Simulation summary

compound & symmetry & theory & mean density of states in a window of roughly ±0.4 eV centred on EF [states/eV per atom] \\
\hline
Ti2RhNiSb2 & R3m & WC & 0.967 \\